Simulation summary

compound	space group	case	method	remark	result
TaSe₂	-	neutral selenium vacancy in a sheet, 36-atom simulation cell, Se-rich chemical potentials	GGA-PBE	-	defect formation energy 1.69 eV
hexagonal-diamond Ge	-	(112̄0) surface plane, 6.0-Å-thick slab passivated with hydrogen	HSE	-	CBM depth below vacuum 2.73 eV
GeSiO4	P-421m	N substituting for O (next to 2 Ge and 1 Si), 3.12% N	GGA-PBEsol	doubtful	largest on-site spin moment 0.518 μ_B
monoclinic CoNiGeSi	P2₁	-	DFT-LDA	-	density of states within about 0.2 eV of the Fermi energy 0.477 states/eV per atom